{"formula": "NaHZnSiO4", "sg": "P212121", "case": "ε_biax = +0.75% in the (100) plane", "xc": "PBE+D3(BJ)", "electron effective mass [m0]": 0.44}
{"formula": "ordered Si0.25Ge0.75O2", "sg": "C2", "case": "uniaxial [100] strain of +3%, laterally clamped", "xc": "r²SCAN", "electron effective mass [m0]": 0.50}
{"formula": "As2Sb2S3Te3", "sg": "Cm", "xc": "LDA", "remark": "doubtful: the gap is so narrow that the bands may be inverted", "electron effective mass [m0]": 0.14}
{"formula": "Zn3S2Se", "sg": "P3m1", "case": "ε_biax = +2.4% in the (11-20) plane", "xc": "GGA-PBE", "electron effective mass [m0]": 0.13}
{"formula": "YGaAlN3", "sg": "Imm2", "xc": "GGA-PBE", "electron effective mass [m0]": 0.18}
{"formula": "ZnMn2CdTe4", "sg": "Pm", "xc": "GGA-PBE", "remark": "doubtful: the gap is so narrow that the bands may be inverted", "electron effective mass [m0]": 0.95}
{"formula": "SnHfCd4O8", "sg": "P2/m", "case": "(010) biaxial strain, ε∥ = +1%, ε⊥ = 0", "xc": "GGA-PBEsol", "electron effective mass [m0]": 0.16}
{"formula": "ZnS", "sg": "P63mc", "case": "+1.6% biaxial strain in the (0001) plane", "xc": "r²SCAN", "electron effective mass [m0]": 0.19, "expt.": "unstrained ZnS (phase not stated): electron mass 0.28 m_e (300 K)"}
{"formula": "InAlO3", "sg": "R3c", "case": "+0.5% biaxial strain in the (10-10) plane", "xc": "GGA-PBE", "electron effective mass [m0]": 0.27}
{"formula": "cubic perovskite lead(II) zirconate", "xc": "r²SCAN", "electron effective mass [m0]": 0.29}
{"formula": "Ta2PbLi2O7", "sg": "I4/mmm", "xc": "GGA-PBEsol", "electron effective mass [m0]": 0.44}
{"formula": "AlCsSe2", "sg": "Fd-3m", "xc": "GGA-PBE", "electron effective mass [m0]": 0.17}